Calculated properties

Crystal	Space group	Case	experimental value	Functional	Result
(11-20) Cu3AgNi surface	R3m, #160	film 6.5 angstroms in thickness	-	GGA-PBEsol	E_vac − EF 4.45 eV
(001) K2NiF4-type CrSr2O4 surface	-	film 6.3 angstroms in thickness	-	GGA-PBEsol	mean density of states in a window of roughly ±0.2 eV centred on EF 0.423 states/eV per atom; spin polarization near EF 92.26 %; largest local magnetic moment (spin contribution) 1.486 μ_B
Cu3Si (tricopper silicide)	Pm-3m, #221	-	Cu3Si (phase not stated): formation enthalpy = -13.6 kJ/mol	r²SCAN	formation energy per atom -0.04 eV atom⁻¹
BiSc4Sb2	I-42d, #122	V_{Bi}[0], 28-atom supercell	-	r²SCAN+SOC	mean density of states in a window of roughly ±0.4 eV centred on EF 1.065 states/eV per atom
NbV3Te8	R-3m	sheet, 2 layers	-	r²SCAN+D3(BJ)	mean density of states in a window of roughly ±0.2 eV centred on EF 0.402 states/eV per atom; spin polarization near EF 35.84 %; largest local magnetic moment (spin contribution) 1.770 μ_B
SnCdO2	P21/m, #11	-	-	r²SCAN	calculated minimum direct band gap 1.479 eV
ordered Cu2ZrTe0.5S2.5	Cm, #8	-	-	r²SCAN	calculated VBM–CBM gap 0.28 eV
Mo4V	C2/m, #12	-	-	r²SCAN	formation energy per atom -0.08 eV atom⁻¹